triclinic C<sub>14</sub>H<sub>12</sub>N<sub>2</sub>Se<sub>4</sub> (P-1), at 2 GPa
functional: r2SCAN+D4
harmonic mean of the directional hole effective masses: 2.206 mₑ

monoclinic HfBaAsPO<sub>8</sub> (Cm), +0.8% biaxial strain parallel to (100)
functional: PBEsol
remark: doubtful
harmonic mean of the directional hole effective masses: 3.808 mₑ

BaZnO2 (P3121), -2.4% biaxial strain in the (10-10) plane, other dimensions held
functional: PBEsol
remark: doubtful
harmonic mean of the directional hole effective masses: 3.270 mₑ

Ba2GeSe4 (P21/m)
functional: r2SCAN
harmonic mean of the directional hole effective masses: 0.488 mₑ

monoclinic Cd<sub>2</sub>MgTe<sub>3</sub> (C2)
functional: optB88-vdW
harmonic mean of the directional hole effective masses: 0.386 mₑ

cubic HfCa<sub>6</sub>S<sub>8</sub> (Fm-3m), +1.5% [111] uniaxial strain
functional: PBEsol
harmonic mean of the directional hole effective masses: 0.608 mₑ
energy relative to the unstrained structure: 1.177 meV atom⁻¹
σ (uniaxial, tension positive): 1.161 GPa

α-NbO<sub>2</sub> (I4<sub>1</sub>/a)
functional: WC
harmonic mean of the directional hole effective masses: 2.537 mₑ

triclinic Cu<sub>2</sub>HPSe<sub>4</sub> (P1), constrained to the Cu<sub>2</sub>HPS<sub>4</sub> lattice
functional: PBEsol
harmonic mean of the directional hole effective masses: 0.245 mₑ

orthorhombic VMg<sub>2</sub>O<sub>3</sub> (Immm), -1% [010] uniaxial strain
functional: PBEsol
remark: doubtful
harmonic mean of the directional hole effective masses: 1.962 mₑ

trigonal SrNaSbCl<sub>6</sub> (P312), constrained to the NaCaSbCl<sub>6</sub> lattice
functional: BLYP
remark: doubtful
harmonic mean of the directional hole effective masses: 1.317 mₑ

cinnabar (HgS) (P3221), at 1 GPa
functional: optPBE-vdW
harmonic mean of the directional hole effective masses: 1.270 mₑ

monoclinic Ga<sub>2</sub>S<sub>3</sub> (Cm), +0.8% [001] uniaxial strain
functional: r2SCAN
remark: doubtful
harmonic mean of the directional hole effective masses: 1.113 mₑ